DFT results

Within DFT (LDA), NbMo$_{3}$Se$_{8}$ in Pmm2, orthorhombic (remark: doubtful: it includes the strain energy of another functional's geometry) is found to have a formation energy of -0.8 eV atom⁻¹.

Within DFT (r2SCAN), KYHf$_{2}$Se$_{6}$ in Amm2, orthorhombic (remark: doubtful: it includes the strain energy of another functional's geometry) is found to have a formation energy of -1.5 eV atom⁻¹.

ScBiFe$_{2}$O$_{6}$ in R3, rhombohedral (spin-polarized, FM) was studied in WC (remark: doubtful: it includes the strain energy of another functional's geometry), where its formation energy equals -1.8 eV atom⁻¹.

CLLC in P4/mmm, tetragonal was studied in DFT (PBE), where its formation energy equals -2.2 eV atom⁻¹.

Within rev-vdW-DF2, magnesium titanate in P4mm, tetragonal is found to have a formation energy of -3.0 eV atom⁻¹. When MgTiO3 (R-3) is measured, the formation enthalpy is -1571.8 kJ/mol (298 K).

Within PBE+U, AgNiAsO$_{4}$ in Cmcm, orthorhombic is found to have a formation energy of -1.3 eV atom⁻¹.

Cd$_{2}$In in I4/mmm, tetragonal was studied in PET-MAD-S 1.6 (machine-learned potential), where its formation energy equals 0.0 eV atom⁻¹.

Within PET-MAD-S 1.6 (machine-learned potential), V2SeS in Imm2 is found to have a formation energy of -0.7 eV atom⁻¹.

AgInGa$_{2}$ in C2/m, monoclinic was studied in PET-OMAD-S (machine-learned potential), where its formation energy equals 0.0 eV atom⁻¹.

BaAu$_{4}$Bi$_{2}$ in R$\bar{3}$m, rhombohedral was studied in DFT (r2SCAN) (remark: doubtful: it includes the strain energy of another functional's geometry), where its formation energy equals -0.3 eV atom⁻¹.

Within DFT (PBE), BaAl$_{2}$HfO$_{6}$ in P4/mmm, tetragonal is found to have a formation energy of -2.8 eV atom⁻¹.

AlAsS$_{4}$ in Cmmm, orthorhombic was studied in DFT (PBEsol), where its formation energy equals -0.2 eV atom⁻¹.

Ga3AlP2As2 in Fmm2 was studied in DFT (PBEsol), where its formation energy equals -0.4 eV atom⁻¹.

Ti$_{2}$NbVN$_{4}$ in C2/m, monoclinic was studied in DFT (r2SCAN), where its formation energy equals -1.6 eV atom⁻¹.

Co$_{8}$GeN in P$\bar{4}$2m, tetragonal was studied in PET-OMat-S (machine-learned potential), where its formation energy equals 0.3 eV atom⁻¹.

Within DFT (r2SCAN), BaAu2 in P6/mmm is found to have a formation energy of -0.8 eV atom⁻¹.

NbVP$_{2}$ in Imm2, orthorhombic was studied in MACE-MPA-0 (machine-learned potential), where its formation energy equals -0.9 eV atom⁻¹.

Within PET-OMat-S (machine-learned potential), SnGe2Si3N8 in C2 is found to have a formation energy of -0.5 eV atom⁻¹.

Ga$_{3}$P$_{2}$Bi in I$\bar{4}$m2, tetragonal was studied in PBE+D3(BJ), where its formation energy equals -0.2 eV atom⁻¹.

Pt$_{2}$AgCu$_{3}$ in Pm, monoclinic was studied in DFT (r2SCAN) (remark: doubtful: it includes the strain energy of another functional's geometry), where its formation energy equals -0.1 eV atom⁻¹.

Na2ZnVO4 in P-6m2 was studied in PW91, where its formation energy equals -1.8 eV atom⁻¹.

Within PBE+D3(BJ), MoVS$_{4}$ in P$\bar{3}$m1, trigonal is found to have a formation energy of -1.0 eV atom⁻¹.

Within SevenNet-l3i5 (machine-learned potential), Ti$_{2}$NbCN$_{2}$ in P3m1, trigonal is found to have a formation energy of -1.3 eV atom⁻¹.

Within r2SCAN+D3(BJ), ordered InP$_{0.5}$As$_{0.5}$ in R3m, rhombohedral is found to have a formation energy of -0.4 eV atom⁻¹.